{"formula": "monoclinic (P21/c) ZrO2 with Al on 6.25% of the cation sites and compensating vacancies on 1.56% of the O sites, with the dopants filling adjacent cation planes in turn, normal to the polar phase's c axis", "case": "stress-free, Zr30Al2O63 cell", "xc": "PBEsol", "remark": "not checked against measurements", "energy relative to the polar orthorhombic Pca2_1 phase [meV per formula unit]": -42.6}
{"formula": "(Ba, Nb) co-doped monoclinic HfO2 (P21/c) with 6.25% Ba and 12.5% Nb on the cation sites", "case": "zero external stress, random alloy modelled by one Hf26Nb4Ba2O64 SQS", "xc": "PBEsol", "remark": "not checked against measurements", "energy relative to the polar orthorhombic Pca2_1 phase [meV per formula unit]": -65.9}
{"formula": "tetragonal (P42/nmc) HfO2 with La on 6.25% of the cation sites and P on 6.25% of the cation sites", "case": "stress-free, one quasi-random Hf28La2P2O64 cell", "xc": "r2SCAN+rVV10", "remark": "this method missed its lab check; the polar phase is strongly distorted; the tetragonal cell is distorted, and is tetragonal only on average", "energy relative to the polar orthorhombic Pca2_1 phase [meV per formula unit]": -86.9}
{"formula": "Pr-doped tetragonal (P42/nmc) ZrO2 with Pr on 12.5% of cation sites and compensating vacancies on 3.12% of O sites", "case": "zero external stress, random alloy modelled by one Zr28Pr4O62 SQS", "xc": "PBEsol", "remark": "the same calculation in r2SCAN+rVV10 missed its lab check; the polar phase is strongly distorted", "energy relative to the polar orthorhombic Pca2_1 phase [meV per formula unit]": -28.7}
{"formula": "(La, P):Hf0.5Zr0.5O2, antipolar orthorhombic Pbca, La/(all cations) = 3.12%, P/(all cations) = 3.12%", "case": "zero external stress, random alloy modelled by one Hf15Zr15LaPO64 SQS", "xc": "r2SCAN", "remark": "not checked against measurements", "energy relative to the polar orthorhombic Pca2_1 phase [meV per formula unit]": 9.3}
{"formula": "Ge-doped m-Hf0.25Zr0.75O2 (P21/c), 3.12 cat% Ge", "case": "zero external stress, random alloy modelled by one Zr24Hf7GeO64 SQS", "xc": "r2SCAN+rVV10", "remark": "not checked against measurements", "energy relative to the polar orthorhombic Pca2_1 phase [meV per formula unit]": -32.9}
{"formula": "monoclinic (P21/c) Hf0.5Zr0.5O2 with La on 6.25% of the cation sites, Gd on 6.25% of the cation sites and compensating vacancies on 3.12% of the O sites", "case": "stress-free, one quasi-random Hf14Zr14La2Gd2O62 cell", "xc": "HSE06 on r2SCAN+rVV10 geometries", "remark": "not checked against measurements", "energy relative to the polar orthorhombic Pca2_1 phase [meV per formula unit]": -23.6}
{"formula": "(Sc, Mo) co-doped monoclinic Hf0.5Zr0.5O2 (P21/c) with 12.5% Sc and 6.25% Mo on the cation sites", "case": "zero external stress, random alloy modelled by one Hf13Zr13Sc4Mo2O64 SQS", "xc": "HSE06 on r2SCAN+rVV10 geometries", "remark": "not checked against measurements", "energy relative to the polar orthorhombic Pca2_1 phase [meV per formula unit]": -60.8}
{"formula": "(Ba, Ta) co-doped monoclinic HfO2 (P21/c) with 3.12% Ba and 6.25% Ta on the cation sites", "case": "zero external stress, random alloy modelled by one Hf29Ta2BaO64 SQS", "xc": "r2SCAN+rVV10", "remark": "not checked against measurements", "energy relative to the polar orthorhombic Pca2_1 phase [meV per formula unit]": -35.8}
{"formula": "monoclinic HfO2 (P21/c) with compensating vacancies on 3.12% of the O sites and 12.5 cat.% Y successively filling adjacent cation planes perpendicular to the b axis of the polar phase", "case": "relaxed lattice, Hf28Y4O62 simulation cell", "xc": "LDA", "remark": "not checked against measurements", "energy relative to the polar orthorhombic Pca2_1 phase [meV per formula unit]": -14.6}
{"formula": "(Si, Ti) co-doped monoclinic HfO2 (P21/c) with 3.12% Si and 3.12% Ti on the cation sites", "case": "zero external stress, random alloy modelled by one Hf30SiTiO64 SQS", "xc": "LDA", "remark": "not checked against measurements", "energy relative to the polar orthorhombic Pca2_1 phase [meV per formula unit]": -52.1}
{"formula": "antipolar orthorhombic (Pbca) Hf0.5Zr0.5O2 with Al on 3.12% of the cation sites and P on 3.12% of the cation sites", "case": "stress-free, one quasi-random Hf15Zr15AlPO64 cell", "xc": "PBEsol", "remark": "not checked against measurements", "energy relative to the polar orthorhombic Pca2_1 phase [meV per formula unit]": 2.0}
{"formula": "(Ga, V):ZrO2, antipolar orthorhombic Pbca, Ga/(all cations) = 9.38%, V/(all cations) = 9.38%", "case": "zero external stress, random alloy modelled by one Zr26Ga3V3O64 SQS", "xc": "r2SCAN", "remark": "not checked against measurements; the polar phase is strongly distorted", "energy relative to the polar orthorhombic Pca2_1 phase [meV per formula unit]": 56.4}
{"formula": "ZrO2, tetragonal, S.G. P42/nmc, cation sites 3.12% Mg and 3.12% Mo", "case": "zero external stress, random alloy modelled by one Zr30MgMoO64 SQS", "xc": "r2SCAN", "remark": "the same calculation in r2SCAN+rVV10 missed its lab check", "energy relative to the polar orthorhombic Pca2_1 phase [meV per formula unit]": 10.9}
{"formula": "(La, Mo) co-doped monoclinic Hf0.5Zr0.5O2 (P21/c) with 12.5% La and 6.25% Mo on the cation sites", "case": "zero external stress, random alloy modelled by one Hf13Zr13La4Mo2O64 SQS", "xc": "PBEsol", "remark": "not checked against measurements; the monoclinic phase is strongly distorted", "energy relative to the polar orthorhombic Pca2_1 phase [meV per formula unit]": -26.3}
{"formula": "antipolar orthorhombic (Pbca) HfO2 with Y on 6.25% of the cation sites and compensating vacancies on 1.56% of the O sites, with the dopants filling adjacent cation planes in turn, normal to the polar phase's c axis", "case": "stress-free, Hf30Y2O63 cell", "xc": "r2SCAN+rVV10", "remark": "not checked against measurements", "energy relative to the polar orthorhombic Pca2_1 phase [meV per formula unit]": -18.5}